HSE06 hybrid DFT predicts that rhombohedral PbHg$_{2}$ZnTe$_{4}$ (R3m) (remark: doubtful: it includes the strain energy of another functional's geometry) has a formation energy from the elements of -0.2 eV per atom.

TASK predicts that ZrPdSi (P63mc) has a density of states within about 0.2 eV of the Fermi energy of 0.225 states/eV per atom.

DFT (PBEsol) predicts that orthorhombic Mn$_{2}$Ag$_{5}$Ga (Pbam) (remark: not the ground state) has a cell volume per atom of 16 Å3/atom.

DFT-LDA predicts that cubic TiCo$_{5}$ (F$\bar{4}$3m) (under biaxial strain of +2.25% in the (001) plane, other dimensions fixed) has a total magnetic moment per atom of 1.0 Bohr magnetons per atom.

rVV10 predicts that beta-SnSe ((001)-plane biaxial strain: +1.5%) (remark: doubtful) has a reciprocal of the direction-averaged inverse hole effective mass of 0.099 m₀. Experimentally, unstrained SnSe (orthorhombic, Pnma) has a hole mass of 0.15 m_e (density-of-states).

PET-OMat-S+D3(BJ) (machine-learned potential) gives trigonal In$_{3}$Ga$_{5}$Se$_{5}$S$_{3}$ (P3m1) an elastic stiffness constant C$_{44}$ of 9.84 GPa and a Poisson's ratio ν$_{H}$ in the Hill approximation of 0.261.

HSE06 hybrid DFT gives hexagonal TaIn$_{2}$ (P6$_{2}$22) a theoretical bandgap energy of 0.0 eV.

DFT (PBEsol) predicts that monoclinic BaBiBS$_{4}$ (C2/m) has a formation energy from the elements of -1.0 eV per atom.

DFT (PBEsol) gives β-cristobalite-type GeO$_{2}$ (I$\bar{4}$2d) an incompressibility of 27 GPa. When GeO2 (amorphous) is measured, the bulk modulus is 23 GPa.

WC predicts that monoclinic WAs$_{2}$ (C2/m) has a density of states within about 0.2 eV of the Fermi energy of 0.397 states/eV per atom.

DFT (PBEsol) gives hexagonal UNi$_{2}$Al$_{3}$ (P6/mmm) (remark: not the ground state) a formation energy from the elements of -0.4 eV per atom.

HSE06+D3 gives rhombohedral MoH$_{3}$F$_{3}$ (R3m) (at 4 GPa) a theoretical bandgap energy of 4.3 eV.

HISS predicts that orthorhombic MgLa$_{3}$S (Pmmm) has an incompressibility of 34 GPa.

r2SCAN meta-GGA predicts that monoclinic K$_{4}$InBrCl$_{4}$ (Cm) has a lattice constant a of 14.24 Å, a lattice constant b of 6.374 Å, a lattice parameter c of 10.07 Å, a density ρ of 2.531 g/cm^3, an average nearest-neighbour interatomic distance of 3.136 Å and a β angle of the conventional unit cell of 134.9 degrees.

r2SCANh gives trigonal Ge$_{2}$Bi$_{2}$S$_{5}$ (P$\bar{3}$m1) ((0001)-plane biaxial strain: -1.2%) a theoretical direct band gap of 1.128 eV and a median energy of optical excitations of 3.260 eV.

HSEsol+SOC predicts that orthorhombic TiMo$_{5}$ (Cmmm) has a theoretical bandgap energy of 0.0 eV.

rev-vdW-DF2 predicts that monoclinic PbIBr$_{2}$ (C2/m) has a cell volume per atom of 44 Å3/atom.

DFT-LDA gives trigonal Ge$_{3}$Cl$_{2}$Br$_{4}$ (P$\bar{3}$m1) ((0001)-plane biaxial strain: +2.4%) an effective mass of electrons of 0.46 m₀.

HSE06 hybrid DFT gives hexagonal RhCo$_{6}$Al (P$\bar{6}$m2) (remark: doubtful: it includes the strain energy of another functional's geometry) a formation energy from the elements of -0.1 eV per atom.

DFT (PBEsol) gives tetragonal Cd$_{4}$HgSeTe$_{4}$ (I4mm) a cell volume per atom of 26 Å3/atom.

LDA+SOC predicts that cubic Rb$_{2}$PdH$_{6}$ (Fm$\bar{3}$m) ((001)-plane biaxial strain: +0.5%) has a theoretical direct band gap of 3.150 eV.

MEAM (force field) predicts that Cu (Fm-3m) has an incompressibility of 142 GPa. In the lab, it shows a bulk modulus of 133 GPa (fcc).

vdW-DF3-opt1 predicts that hexagonal Kr (P6$_{3}$/mmc) has a ΔE vs. FCC of -0.06 meV per atom.

WC predicts that tetragonal AlBN$_{2}$ (P$\bar{4}$m2) ((110)-plane biaxial strain: +3%) has a reciprocal of the direction-averaged inverse hole effective mass of 0.786 m₀.